Simulation summary

2H-BaNiO3 (space group P63/mmc), -1.5% biaxial strain in the (10-10) plane
functional: r²SCAN
strain energy: 4.459 meV/atom
average in-plane normal stress (+ tensile, − compressive): -3.690 GPa

211 MAX phase V2AlC, +4.5% uniaxial strain along [1-100], other dimensions held
functional: PET-MAD-S 1.6 (machine-learned potential)
strain energy: 21.62 meV/atom
uniaxial tensile stress (negative in compression): 12.32 GPa